At the HSE06@PBE level, rhombohedral Ca3SiO5 (space group R3m) shows a calculated band gap of 4.85 eV.